Task: estimate the DFT-r2SCAN result for TaCoB2 (Pnma).
Answer: computed electronic band gap 0.0 eV

Q: What does revTPSS give for La2Rh3Ga (R-3m)?
A: The computed electronic band gap is 0.0 eV.

Q: What does DFT-HSE06 give for scheelite-type PbMoO$_{4}$?
A: The computed electronic band gap is 3.7 eV.

Task: estimate the DFT-HSE06 result for LiMnIrH6 (F-43m).
Answer: computed electronic band gap 3.7 eV

Q: What does DFT-HSE06 give for CaAl2O4 (P63)?
A: The computed electronic band gap is 6.0 eV.

Q: What does GW (G0W0 from r2SCAN) give for tetragonal Ru$_{2}$Si$_{3}$?
A: The computed electronic band gap is 0.8 eV.
When it is measured, the band gap is 0.44 eV (tetragonal, high-temperature phase, above 1200 K, high-temperature resistivity).

Q: What does DFT-r2SCAN give for Na$_{2}$CdCl$_{4}$ (Pbam, no. 55)?
A: The computed electronic band gap is 4.4 eV.

Q: What does DFT-r2SCAN give for Au2TiAl (Pmmn)?
A: The computed electronic band gap is 0.0 eV.

Task: estimate the DFT-HSE06 result for PbLu$_{2}$S$_{4}$ (Pnma, no. 62).
Answer: computed electronic band gap 2.9 eV

Q: What does DFT-r2SCAN give for Mg$_{3}$SeS$_{2}$ (P-3m1, no. 164)?
A: The computed electronic band gap is 2.7 eV.

Q: What does DFT-HSE06 give for CuZn$_{2}$InSe$_{4}$ (I-42m, no. 121)?
A: The computed electronic band gap is 1.5 eV.

Q: What does DFT-HSE06 give for ZrNiPb half-Heusler?
A: The computed electronic band gap is 0.4 eV.